First-principles data

Calculations on In4Al3P6Sb (Cm) (+4.5% shear strain between [001] and [010]) with GW (G0W0 from PBEsol) yield a calculated smallest direct gap of 1.611 eV.

With HISS, we obtain for monoclinic Al3P2Sb (Cm, no. 8) a calculated smallest direct gap of 1.736 eV.

With r2SCAN meta-GGA, we obtain for trigonal Sc2GaN3 (P-3m1, no. 164) (under biaxial strain of -0.5% in the (0001) plane) a calculated smallest direct gap of 2.341 eV.

Experiment gives La2O3 (C-form, Ia-3) an optical gap of 5.6 eV (film, onset of strong absorption, UV absorption edge). Calculations on A-lanthanum(III) oxide (uniaxial strain ∥ [11-20]: +3%, transverse dimensions constant) with HSE06 hybrid DFT yield a calculated smallest direct gap of 5.437 eV.

Calculations on rhombohedral GaAlPAs (R3m, no. 160) (uniaxially strained by -2% along [0001]) with DFT (PBEsol) yield a calculated smallest direct gap of 1.007 eV.

Calculations on GaBrI2 (C2/m) with r2SCAN meta-GGA yield a calculated smallest direct gap of 3.080 eV.

Calculations on rhombohedral Al5PAsSb3 (R3m, no. 160) with v2-sregTM yield a calculated smallest direct gap of 0.665 eV.

Calculations on tetragonal RbO4Cl (I-42m, no. 121) (using the KO4Cl cell parameters) with HSE06 hybrid DFT yield a calculated smallest direct gap of 8.105 eV.

With HSE06 hybrid DFT, we obtain for orthorhombic ScGaAlN3 (Imm2, no. 44) (uniaxially strained by -0.75% along [010]) a calculated smallest direct gap of 3.353 eV.

With DFT (PBEsol), we obtain for LuMoO4Cl (P-1) (+2% biaxial strain in the (001) plane, other dimensions held) a calculated smallest direct gap of 2.967 eV.

Calculations on CN (Pnnm) (-0.5% uniaxial strain along [010]) with optB88-vdW yield a calculated smallest direct gap of 4.676 eV.

With mBEEF, we obtain for rhombohedral MgAcGeBr (R-3m, no. 166) (external pressure of 0.5 GPa) a calculated smallest direct gap of 1.416 eV.

Calculations on rhombohedral Al6GaP4As3 (R3m, no. 160) with HISS yield a calculated smallest direct gap of 2.969 eV.

With WC, we obtain for tetragonal LaTeI (P4/nmm, no. 129) a calculated smallest direct gap of 0.358 eV.

With r2SCANh, we obtain for Ba2SrWO6 (R-3) a calculated smallest direct gap of 4.262 eV.

Calculations on α-strontium metasilicate ((100)-plane biaxial strain: +1.6%, cell clamped out of plane) with r2SCAN+SOC yield a calculated smallest direct gap of 5.237 eV.